Compound & Space group & Theory & Result \\
\hline
trigonal MnZn$_{2}$As$_{2}$ & No. 164 & DFT-r2SCAN & density 5.99 g/cm³; cohesive energy 2.63 eV/atom \\
monoclinic Li$_{4}$Ti$_{11}$B$_{6}$O$_{12}$ & No. 11 & DFT-r2SCAN & density 4.60 g/cm³; energy above competing phases 25 meV/atom; cohesive energy 6.26 eV/atom; states at Fermi level 0.21 per eV per atom \\